Computed values

crystal	symmetry	theory	remark	result
monoclinic Mg2PdAgGeSb	P21/m, monoclinic	r²SCAN+rVV10	-	intermediate principal plasma energy normalized to the largest 0.74; fraction of incident solar radiation absorbed by a flat surface 45 %; luminous transmittance in daylight (10 nm film) 27 %; Q_LSP (−ε′/ε″) at 633 nm 0.00; reflectivity at 633 nm 45 %; polarised reflectance contrast ΔR at 633 nm 21 points
Al5SiP4	R3m	DFT (r2SCAN)	-	intermediate principal plasma energy normalized to the largest 1; fraction of incident solar radiation absorbed by a flat surface 72 %; luminous transmittance in daylight (200 nm film) 30 %; Q_LSP (−ε′/ε″) at 555 nm 0.00; reflectivity at 555 nm 19 %; polarised reflectance contrast ΔR at 555 nm 11 points
orthorhombic HoRhGe2	Immm, orthorhombic	DFT (r2SCAN)	-	intermediate principal plasma energy normalized to the largest 0.47; fraction of incident solar radiation absorbed by a flat surface 49 %; luminous transmittance in daylight (10 nm film) 27 %; Q_LSP (−ε′/ε″) at 633 nm 0.00; reflectivity at 633 nm 46 %; polarised reflectance contrast ΔR at 633 nm 15 points
tetragonal Li4Bi3	P4/mmm, tetragonal	DFT (r2SCAN)	-	intermediate principal plasma energy normalized to the largest 1; fraction of incident solar radiation absorbed by a flat surface 28 %; luminous transmittance in daylight (10 nm film) 64 %; Q_LSP (−ε′/ε″) at 633 nm 2.68; reflectivity at 633 nm 83 %; polarised reflectance contrast ΔR at 633 nm 4 points
orthorhombic CaRhIn2	Cmcm, orthorhombic	DFT (r2SCAN)	-	intermediate principal plasma energy normalized to the largest 0.95; fraction of incident solar radiation absorbed by a flat surface 39 %; luminous transmittance in daylight (10 nm film) 36 %; Q_LSP (−ε′/ε″) at 633 nm 0.36; reflectivity at 633 nm 56 %; polarised reflectance contrast ΔR at 633 nm 20 points
trigonal Lu5Zr2TiN8	P-3m1, trigonal	DFT (r2SCAN)	-	intermediate principal plasma energy normalized to the largest 1; fraction of incident solar radiation absorbed by a flat surface 62 %; luminous transmittance in daylight (200 nm film) 0.00 %; Q_LSP (−ε′/ε″) at 555 nm 0.00; reflectivity at 555 nm 28 %; polarised reflectance contrast ΔR at 555 nm 12 points
orthorhombic Sc3Ga5	Pnma, orthorhombic	DFT (r2SCAN)	-	intermediate principal plasma energy normalized to the largest 0.93; fraction of incident solar radiation absorbed by a flat surface 40 %; luminous transmittance in daylight (10 nm film) 22 %; Q_LSP (−ε′/ε″) at 633 nm 0.04; reflectivity at 633 nm 57 %; polarised reflectance contrast ΔR at 633 nm 9 points
hexagonal SrMg2Cd3	P6/mmm, hexagonal	DFT (r2SCAN)	-	intermediate principal plasma energy normalized to the largest 0.91; fraction of incident solar radiation absorbed by a flat surface 30 %; luminous transmittance in daylight (10 nm film) 25 %; Q_LSP (−ε′/ε″) at 350 nm 1.00; reflectivity at 350 nm 64 %; polarised reflectance contrast ΔR at 350 nm 0 points
trigonal ScAl5N5	P3m1, trigonal	DFT (r2SCAN)	-	intermediate principal plasma energy normalized to the largest 1; fraction of incident solar radiation absorbed by a flat surface 65 %; luminous transmittance in daylight (200 nm film) 1 %; Q_LSP (−ε′/ε″) at 555 nm 0.00; reflectivity at 555 nm 24 %; polarised reflectance contrast ΔR at 555 nm 10 points
orthorhombic SrCa2LaIr	Cmcm, orthorhombic	DFT (r2SCAN)	-	intermediate principal plasma energy normalized to the largest 0.90; fraction of incident solar radiation absorbed by a flat surface 42 %; luminous transmittance in daylight (10 nm film) 47 %; Q_LSP (−ε′/ε″) at 633 nm 0.59; reflectivity at 633 nm 59 %; polarised reflectance contrast ΔR at 633 nm 19 points
tetragonal Th3O2S3	I4/mmm, tetragonal	DFT (r2SCAN)	-	intermediate principal plasma energy normalized to the largest 1; fraction of incident solar radiation absorbed by a flat surface 69 %; Q_LSP (−ε′/ε″) at 1064 nm 0.68; reflectivity at 1064 nm 62 %; polarised reflectance contrast ΔR at 1064 nm 21 points
LiGe	P2/m	DFT (r2SCAN)	-	intermediate principal plasma energy normalized to the largest 0.81; fraction of incident solar radiation absorbed by a flat surface 29 %; luminous transmittance in daylight (10 nm film) 29 %; Q_LSP (−ε′/ε″) at 633 nm 1.22; reflectivity at 633 nm 67 %; polarised reflectance contrast ΔR at 633 nm 53 points
orthorhombic Ca5Al6	Cmmm, orthorhombic	DFT (r2SCAN)	-	intermediate principal plasma energy normalized to the largest 0.53; fraction of incident solar radiation absorbed by a flat surface 38 %; Q_LSP (−ε′/ε″) at 1064 nm 0.00; reflectivity at 1064 nm 65 %; polarised reflectance contrast ΔR at 1064 nm 36 points
tetragonal YZr4N4	I4/m, tetragonal	r²SCAN+rVV10	-	intermediate principal plasma energy normalized to the largest 0.77; fraction of incident solar radiation absorbed by a flat surface 37 %; luminous transmittance in daylight (10 nm film) 29 %; Q_LSP (−ε′/ε″) at 1550 nm 0.37; reflectivity at 1550 nm 74 %; polarised reflectance contrast ΔR at 1550 nm 2 points
rhombohedral SnBi6Sb2Se	R3m, rhombohedral	r²SCAN+rVV10	only rough, in a semimetal	intermediate principal plasma energy normalized to the largest 0.97
monoclinic TiSe5	P21/m, monoclinic	r²SCAN+D4	only rough, in a semimetal	intermediate principal plasma energy normalized to the largest 0.60